Calculated properties

hexagonal SbB₇N₈ (space group P6̄m2) | PET-OMat-S (machine-learned potential) (remark: doubtful: it includes the strain energy of another functional's geometry) | formation energy: 0.34 eV per atom
monoclinic niobium molybdenum silicide (NbMo₂Si₆) (space group C2/m) | PET-MAD-S 1.6 (machine-learned potential) | formation energy: -0.45 eV per atom
HgIn₂S₄ thiospinel | DFT-r2SCAN (remark: doubtful: it includes the strain energy of another functional's geometry) | formation energy: -0.64 eV per atom
PbMg2SeTe2 (space group Imm2) | DFT-r2SCAN | formation energy: -0.86 eV per atom
monoclinic PtWSe₂Te₂ (space group Pm) | rev-vdW-DF2 | formation energy: -0.16 eV per atom
tetragonal hafnium zirconium sulfide (HfZr₂S₆) (space group I4/mmm) | DFT-PBEsol | formation energy: -1.33 eV per atom
rhombohedral intermetallic Zn₆AlBi (space group R3̄m) | DFT-PBE | formation energy: 0.12 eV per atom
trigonal ordered Si₂.₅Ge₀.₅C₂ (space group P3m1) | SCAN (remark: doubtful: it includes the strain energy of another functional's geometry) | formation energy: -0.03 eV per atom
orthorhombic potassium aluminum titanium oxide (KAlTi₂O₆) (space group Pmm2) | DFT-r2SCAN (remark: doubtful: it includes the strain energy of another functional's geometry) | formation energy: -2.95 eV per atom
orthorhombic scandium cobalt carbide (Sc₃CoC₄) (space group Immm) | DFT (LDA) | formation energy: -0.60 eV per atom
Ru8CuAl7 (space group I4/mmm) | PET-OMat-S (machine-learned potential) | formation energy: -0.49 eV per atom
tetragonal ordered SnS₀.₆Te₀.₄ (space group I4/mmm) | RPBE (remark: doubtful: it includes the strain energy of another functional's geometry) | formation energy: -0.23 eV per atom